First-principles data

DFT (LDA) predicts that SeSn (I4/mmm, No. 139) (+0.75% biaxial strain in the (001) plane) has a computed gap between filled and empty levels of 0.124 eV.
optB88-vdW predicts that a sheet of HO₂Sc (Cmc2₁, No. 36) (thickness of 3 layers) has an ionization potential of 5.59 eV.
DFT-PBEsol gives a sheet of MoO3-II (P21/m) (1 layer) an electron affinity of 6.85 eV. Experiment gives MoO3 (Pnma) an electron affinity of 6.4 eV.
PBE+rVV10L predicts that the (0001) surface of corundum-type In2O3 (R-3c) (9.8 Å film) (remark: doubtful: it includes the strain energy of another functional's geometry) has a surface energy of 1.25 J/m².
HSE06@PBE predicts that a (110) film of ordered K₀.₅Na₀.₅H (~10 Å thick ({100} of the parent cubic lattice), outermost K replaced by Tl) has an ionization potential of 3.80 eV.
DFT (r2SCAN) gives a (112̄0) slab of CGe₄Si₃ (R3m, No. 160) (9.4 Å thin film) a surface energy of 0.78 J/m².
PBE0 predicts that a neutral Cd vacancy defect (VCd) in ordered Cd₀.₅Hg₀.₅Te (R3m, No. 160) (28-atom supercell) has a net spin moment of the cell of 3.998 μB and a largest spin moment on one atom of 0.250 μB.
PBEsol+D3(BJ) predicts that a sheet of InGaSe2 (P-3m1) (2 layers) (remark: doubtful) has an ionization potential of 5.80 eV.